DFT results

CHCHCC adsorbed on the Ir (100) facet; RPBE//rev-vdW-DF2 (remark: the same calculation in rev-vdW-DF2 missed its lab check); formation energy referenced to gas-phase CH$_{4}$ and H$_{2}$: 5.03 eV
CH$_{3}$CHI adsorbed on Ru(0001) with a precoverage of 2.9 CH$_{2}$CHCH$_{2}$ nm⁻², supercell area of 1.02 nm²; rev-vdW-DF2 (remark: this method missed its lab check on clean surfaces; an adsorbed state may be short-lived); formation energy relative to CH$_{4}$(g), HI(g) and H$_{2}$(g): 0.91 eV; coverage-induced change in adsorption energy from the clean surface (positive if weaker): -0.98 eV
Me-amd adsorbed on Al/Ru-terminated RuAl(110), Me-amd: N,N'-dimethylacetamidinate; RPBE//rev-vdW-DF2 (remark: the same calculation in rev-vdW-DF2 missed its lab check); formation energy relative to CH$_{4}$(g), NH$_{3}$(g) and H$_{2}$(g): 4.84 eV